DFT results

Calculations on W(CO)6 on the (101) surface of α-cristobalite SiO2 carrying 4.9 F atoms per nm² (coverage 0.61 per nm², intact) with r2SCAN+rVV10 yield a shortest adsorbate-surface O(ads)···Si(surf) contact (non-bonded) of 3.38 Å.